DFT results

We ran r²SCAN on a potassium interstitial in YAl$_3$N$_4$ [Cm] (an ordered alloy) and found that its distance from the K atom to its nearest neighbour, N (charge +1) is 2.43 Å.

When K on Al's site in wurtzite AlN [P63mc] is calculated with DD-RSH-CAM, the distance from the K atom to its nearest neighbour, N (charge 0) is 2.30 Å and the displacement of the K atom from the lattice site (charge 0) is 0.16 Å.

We ran DD-RSH-CAM on a potassium interstitial in InAl$_7$N$_8$ [Cm] (an ordered alloy) (remark: this charge state isn't settled) and found that its distance from the K atom to its nearest neighbour, N (charge +1) is 2.19 Å and its distance from the K atom to its nearest neighbour, N (charge -1) is 2.26 Å.